BaPb2Te3 (space group Immm, No. 71) was studied in HSE06 hybrid DFT, where its volume equals 37.7 Å³/atom. Within HSE06 hybrid DFT, ZrFe3Co2 (space group Imm2) is found to have a volume of 14.0 Å³/atom. Pd4InGaAl4 (space group C2/m, No. 12) (at 3 GPa) was studied in r2SCAN meta-GGA, where its volume equals 16.4 Å³/atom. MgNa2SiSe4 (space group I-42m) was studied in SCAN, where its volume equals 27.1 Å³/atom.